First-principles data

According to HSE06+D3(BJ), a free-standing 2D crystal of TaMo3S4Se4 (Pm) (layer number N = 1) (remark: doubtful) has an electron work function of 5.65 eV.
At the r2SCAN level, In7As4Sb3 (R3) shows a formation energy per atom of -0.32 eV per atom.